r²SCAN+rVV10 predicts that the band of the Al-O stretch of OH bonded to Al (one mode per cell) at the reacting site after the step Al-O-H* + HfCl4 → Al-O-HfCl3* + HCl (earlier: AlMe3 monomer binds at O-H and loses Me as CH4, then H2O replaces the grafted group's Me with OH, releasing CH4 (twice)) on α-cristobalite SiO2(101) with 4.9 single silanols per nm² (1.6 nm² cell) (remark: the product may have lower forms) has an average length of the stretching bonds of 1.719 Å and an axial component of the bond's Cartesian interatomic force constant of 20.8 eV/Å².